| Formula | Space group | Functional | Result |
|---|---|---|---|
| AlTaZrC | P-6m2 | r²SCAN | product of resistivity and electron mean free path along the least favourable axis 20.7 ×10⁻¹⁶ Ω m² |
| La2N | R-3m | r²SCAN+rVV10 | product of resistivity and electron mean free path along the least favourable axis 66.9 ×10⁻¹⁶ Ω m²; spin polarization of the current 5 % |
| AuAg3Pd2 | Cmmm | r²SCAN | product of resistivity and electron mean free path along the least favourable axis 15.1 ×10⁻¹⁶ Ω m² |
| In3Sn | C2/m | r²SCAN | product of resistivity and electron mean free path along the least favourable axis 8.62 ×10⁻¹⁶ Ω m² |
| CoY2As | Amm2 | r²SCAN | product of resistivity and electron mean free path along the least favourable axis 150 ×10⁻¹⁶ Ω m² |
| Au12Ba | I4/mmm | r²SCAN | product of resistivity and electron mean free path along the least favourable axis 20.5 ×10⁻¹⁶ Ω m² |
| Mg7Sc3 | C2/m | r²SCAN | product of resistivity and electron mean free path along the least favourable axis 22.2 ×10⁻¹⁶ Ω m² |
| Cu2Rh2La3Ge4 | Immm | r²SCAN | product of resistivity and electron mean free path along the least favourable axis 21.6 ×10⁻¹⁶ Ω m² |